Calculations on Ni2AlSb (Pmn21) with PBE yield a density of states within about 0.2 eV of the Fermi level of 0.359 states/eV per atom.

With PBEsol, we obtain for the (010) orthorhombic platinum silicide surface (slab thickness = 7.2 Å) a density of states within about 0.2 eV of the Fermi level of 0.373 states/eV per atom.